Calculated properties

| Compound | Space group | Case | Method | Remark | Result |
|---|---|---|---|---|---|
| C_Si substitutional defect near the SiO₂-on-4H-SiC polar-face interfaces (model 3) | - | 1.6 Å into the 4H-SiC from interface 2, the C face, (000-1), of 4H-SiC against SiO2, at a site bonded to 4 C | TASK | one site in one model; a metastable level in HSE06; includes a wider rearrangement of the stack; the same calculation in HSE06 missed its lab check | Fermi level above the 4H-SiC VBM at which charge states -1 and -2 have equal formation energy 2.70 eV |
| bare rutile GeO₂(110) | - | ordered monolayer of the sulfonic acid C6H6O3S (R-SO3H → RSO3* + H*, R = phenyl, H* on a surface anion) | r2SCAN+rVV10 on rev-vdW-DF2 geometries | this kind of calculation missed its lab check; sensitive to the slab's thickness; at one density or more, not every molecule is bonded to the surface; at one density or more, protons moved, so the layer isn't quite the equation's product | most favourable monolayer density in terms of energy per molecule (of 2.8, 3.74 and 4.2) 2.80 molecules/nm² |
| bare GaN(0001̄)-2×2 surface with Ga adatoms | - | reaction SiH2Cl2(g) → SiH2Cl* + Cl* (dissociative adsorption; SiH2Cl goes to the N rest atom and Cl to the Ga adatom) at an adatom and the nearest rest atom (bare Ga and bare N), 1.05 nm² cell | rev-vdW-DF2//r2SCAN+rVV10 | not checked against measurements | E_ads of the unreacted molecule (negative = bound) -0.65 eV; reaction energy from separated reactants to product -3.24 eV |
| the reaction Hf(N(CH3)2)(NH2)(Cp)* → Hf(NH2)(Cp)* + N(CH3)2* on Hf/N-terminated HfN(100) | - | - | harmonic transition-state theory on rev-vdW-DF2 | this method missed its lab check on barriers | log10(k1/s⁻¹), forward step, T = 200 °C 1.6; log10(k1/s⁻¹), forward step, T = 300 °C 3.6; log10(k1/s⁻¹), forward step, T = 400 °C 5.0; log10 of the reverse reaction rate per site in s⁻¹ at unit coverages and 300 °C 5.4 |
| Pmc21 MgZnO₂ doped with 2.6×10^21 cm^-3 Si on Mg sites (12.5% substitution) | - | ordered alloy, periodic array of neutral dopants, at the undoped r2SCAN lattice, no spin-orbit coupling | TASK on r2SCAN geometries | not checked against measurements; the Fermi level is uncertain | Fermi level position with respect to the conduction band edge (EF − Ec) 2.010 eV |
| amorphous oxide of Ga and Zn in the atomic ratio 1:2 | - | O atom (bonded to 4 Zn; 3.10 Å from the defect) at an O vacancy holding one H (charge -1; as H on metal; the missing O was bonded to 4 Zn; nearest metals Zn at 1.7 Å, Zn at 2.0 Å, Zn at 2.3 Å, Zn at 2.7 Å and Zn at 3.3 Å) | HSE06 on r2SCAN geometries | such values missed their lab check; a learned potential made the glass; it may ionize in a larger cell; metals trap two of the electrons, and in HSE06 such forms are almost never as stable as charge +1; includes a lasting rearrangement of the glass | ¹⁷O quadrupolar coupling constant C_Q -2.37 MHz |
| pristine (101̄0)-oriented slab of wurtzite-phase ZnO | - | surface Zn atom (bonded to 3 O, and to C of the adsorbate; level with the adsorbate-free surface's top heavy atom) beside the adsorbed product of the step AlMe3 → AlMe2* + Me*, coverage 0.75 per nm² | PBEsol ΔSCF on r2SCAN+rVV10 geometries | its lab check passed, but had no case like this; the product may have lower forms | ΔEB(Zn 2p3/2) relative to the substrate line 0.83 eV |
| conversion of adsorbed CpRh(cod) plus adsorbed O into adsorbed CpRh(cyclo[CH₂CH₂CHCHCH₂CHCHCH]) plus adsorbed OH on rhodium (100) | - | cod: 1,5-cyclooctadiene | harmonic transition-state theory on r2SCAN+rVV10//rev-vdW-DF2 | the same calculation in rev-vdW-DF2 missed its lab check on barriers; a lower path, on which other bonds change too, may exist | log10(kf/s⁻¹) at 200 °C, per site at unit coverages -3.5; log10(kf/s⁻¹) at 300 °C, per site at unit coverages -0.7; log10(kf/s⁻¹) at 400 °C, per site at unit coverages 1.3 |
| N diffusion along the coincidence interface of Ru(0001) with Si-terminated 3C-SiC(111) | - | matched at 4:3 surface cells, rotated by 30°, SiC strained by 1.4% and 1.4% | r²SCAN | this method missed its lab check; an idealized interface | interstitial N migration energy along [21̄1̄0] 1.87 eV; interstitial N migration energy along [011̄0] 1.87 eV |
| cubic ordered Ga₀.₇₅Al₀.₂₅P | P4̄3m, No. 215 | Co on the Ga site, an ordered alloy | HSE06 | this method missed its lab check on levels | ZPL energy for electron capture by the 0 charge state 2.02 eV; Franck–Condon shift for electron capture at charge 0 0.17 eV; mean phonon energy ħω for electron capture at q = 0 35 meV; lower bound on the Huang–Rhys factor S for electron capture in charge state 0 5.0; classical barrier for electron capture by multiphonon emission at a center of charge 0 4.99 eV; free-to-bound emission peak (radiative electron capture, initial q = 0) 1.85 eV |
| clean NiSi(010) (Pnma setting, b the shortest axis) | - | N atom (bonded to 2 C and Zr; one of 2 alike) of intact adsorbed Zr(NMe2)4, coverage 0.44 per nm² | r2SCAN on r2SCAN+rVV10 geometries | the thin slab distorts; the surface is metastable, as it has a lower form; partly dissociated, with a bond stretched by over 18% | ground-state q_Bader(N) -1.27 e; final-state partial charge on N from Bader analysis, including the charge of the core hole -1.20 e; change in adsorbate Bader electron population from the ground state to the core-hole state (overestimates electron transfer) 0.55 |
| AlN | - | Cd on the Al site, charge +1, spin 1, about C1 symmetry, nucleus: N with 3 Al at 1.85 to 1.90 Å and 1 Cd at 2.11 Å, 3.47 Å from the atom with the most spin | DD-PBE0 on HSE06 geometries | - | ¹⁴N isotropic hyperfine coupling constant 3.47 MHz; axial part b of the ¹⁴N hyperfine interaction (A∥ = a_iso + 2b) 7.15 MHz; e²Qq/h (¹⁴N) 3.18 MHz; spin density integrated over the atom's Voronoi cell 0.304 electrons |
| amorphous In-Ga oxide (In:Ga = 2:1) | - | O atom (bonded to 2 In and 2 Ga; 3.74 Å from the defect) at an O vacancy holding one H (charge -1; as H on metal; the missing O was bonded to 1 In and 2 Ga; nearest metals Ga at 1.8 Å, Ga at 2.0 Å, In at 2.4 Å, Ga at 2.8 Å and In at 3.1 Å) | HSE06 on r2SCAN geometries | such values missed their lab check; a learned potential made the glass; it may ionize in a larger cell; metals trap two of the electrons, and in HSE06 such forms are almost never as stable as charge +1; the sign means little, as η is near 1 | ¹⁷O quadrupolar coupling constant C_Q -1.54 MHz |
| a-InGaZnO (In:Ga:Zn = 2:3:1) | - | In atom (bonded to 5 O; 3.39 Å from the defect) at interstitial H (charge -1; as H on metal; nearest metals In at 1.9 Å, In at 2.0 Å, Ga at 3.0 Å, Ga at 3.2 Å and In at 3.4 Å) | HSE06 on r2SCAN geometries | such values missed their lab check, which had only other elements; a learned potential made the glass; the structure isn't a minimum in HSE06; usually not the lowest form at this charge | ¹¹⁵In quadrupole coupling C_Q (eQV_zz/h) 222 MHz |
| Ru(0001) with no preadsorbed species | - | band of the umbrella of CH3 bonded to three Ru (2 modes per cell) at the reacting site before the step AlMe2* → AlMe* + Me* (earlier: AlMe3 monomer dissociates at its bond to Me), 1.0 nm² cell | r2SCAN+rVV10 | such values missed their lab check in r2SCAN+rVV10; one Me had left the Al atom beforehand, which the equation doesn't show; other bonds also changed, which the equation doesn't show | intensity-weighted centroid of the harmonic frequencies 1183 cm⁻¹; harmonic wavenumber ν̃ of the deuterated analogue (D instead of H) 889 cm⁻¹ |
| Cl/Si₀.₅Ge₀.₅(100)-(2×1) at a coverage of one Cl on each dimer atom | - | etch step (*Ge)2SiCl2 + H(g) → (*Ge)SiHCl2 + *Ge• (H• breaking the Si-Ge back bond, from the Si side; once the site has reacted with 1 Cl2), at a site with one Si that starts bonded to Cl at 2.03, Cl at 2.09, Ge at 2.37 and Ge at 2.43 Å, whose 2.43 Å bond breaks, 1.22 nm² cell | r2SCAN+rVV10 | includes the strain of a crowded layer; one random arrangement of the alloy | ΔZPE for reactant adsorption 0.03 eV; ΔZPE_rxn (separated reactants → product) 0.21 eV |
| SiMe3(NMe2) adsorbed on Ge(111), with one H on each top Ge atom | - | coverage 0.80 per nm², intact | HSE06-D3//r2SCAN+rVV10 | not checked against measurements | binding energy to the surface (negative if bound) -0.54 eV |
| a-InGaZnO (In:Ga:Zn = 10:1:1) | - | O atom (bonded to 4 In; 2.47 Å from the defect) at interstitial H (charge +1; as a hydroxyl; nearest metals In at 2.5 Å, In at 2.6 Å, In at 2.6 Å, In at 2.8 Å and In at 3.1 Å) | HSE06 on r2SCAN geometries | such values missed their lab check; a learned potential made the glass; includes a lasting rearrangement of the glass | ¹⁷O quadrupolar coupling constant C_Q 3.63 MHz |
| hexagonal La2O3 | P-3m1 | C on O's site, charge 0, spin 1, on the O site with 6 La at a mean 2.73 Å, about C2h symmetry, nucleus: C with 6 La at 2.79 to 2.80 Å and 6 O at 3.13 to 3.20 Å, part of the defect and with the most spin | DD-PBE0 on HSE06 geometries | - | isotropic ¹³C hyperfine coupling constant 10.8 MHz; axial component b of the carbon-13 hyperfine tensor (A∥ = a + 2b) -30.8 MHz; spin density integrated over the atom's Voronoi cell 1.607 electrons |
| polar orthorhombic Hf₀.₅Zr₀.₅O₂ (space group 29) with cation-site Ba at 6.25% and compensating O vacancies on 3.12% of the O sublattice | - | (111) film at 0% biaxial strain, one quasi-random Hf15Zr15Ba2O62 cell, uniform polarization reversal with oxygen crossing the cation planes, through Pbcm | r2SCAN+rVV10 | - | saddle-point volume per cation site 33.70 Å^3; computed bandgap energy (at the transition state) 4.06 eV |
| monoclinic ZrO₂ | - | N-F pair (N_O–F_O), charge -1, spin 1/2, on the O site with 4 Zr at a mean 2.21 Å and the O site with 3 Zr at a mean 2.09 Å, about C1 symmetry, nucleus: Zr with 7 O at 2.08 to 2.26 Å, 3.24 Å from the atom with the most spin | HSE06 | hardly checked against measurements for such a metal; the orbital term is left out, and may be large; the isotropic part lacks core polarization | axial hyperfine parameter b of ⁹¹Zr (defined by A∥ = a + 2b) -7.09 MHz |
| amorphous In-Ga-Zn oxide (In:Ga:Zn = 2:1:2) | - | O atom (bonded to 1 In and 2 Ga; 3.81 Å from the defect) at interstitial H (charge +1; as a hydroxyl; nearest metals Ga at 2.5 Å, Ga at 2.5 Å, Zn at 2.6 Å, In at 2.7 Å and In at 2.7 Å) | HSE06 on r2SCAN geometries | such values missed their lab check; a learned potential made the glass; includes a lasting rearrangement of the glass | ¹⁷O quadrupolar coupling constant C_Q 4.82 MHz |
| (101) surface of α-cristobalite SiO₂ with 4.9 Q³ silanols/nm² | - | band of the O-H stretch of hydrogen-bonded OH bonded to Si (one mode per cell) at the reacting site before the step O-Hf(OMe)3* → O-HfH(OMe)2* + H2C=O (earlier: Hf(OMe)4 monomer binds at O-H and loses OMe as MeOH), 1.6 nm² cell | rev-vdW-DF2 | not checked against measurements | IR intensity per cell with the field normal to the surface 250 km/mol |
| CoCp2 adsorbed on Si(110), with one H on each top Si atom | - | coverage 0.80 per nm², intact | r2SCAN+rVV10 | not checked against measurements | binding energy to the surface (negative if bound) -0.41 eV |